Calculated properties

## Pt on Si's site with added H near the interface of SiO2 on Si0.75Ge0.25(001) strained to Si, z = 3.4 Å into Si₀.₇₅Ge₀.₂₅, with z = 0 at interface 1
r2SCAN results
remark: one site in one model; not checked against measurements
thermodynamic charge transition level ε(0/-1) referenced to the Si₀.₇₅Ge₀.₂₅ valence band maximum: 0.08 eV

## AbC AbC-stacked parallel CdCl₂-on-ZrSe₂ heterobilayer, stacking sequence read from the bottom up, capital letters denote anions, lattice-matched by strain
rev-vdW-DF2 results
remark: not checked against measurements
electrostatic potential offset between vacuum plateaus (top minus bottom): 62.6 mV
rigid-layer shear mode frequency: 16.4 cm⁻¹
rigid-layer compressional mode frequency: 31.4 cm⁻¹